Computed values

Calculations on initially bare 4H-SiC(11-20), after adsorbing 3.7 F per nm² (1.07 nm² cell) with r²SCAN+rVV10 (remark: this method missed its lab check on level shifts) yield a shift of the vacuum level from the unmodified surface, relative to the potential deep in the slab of 0.55 eV.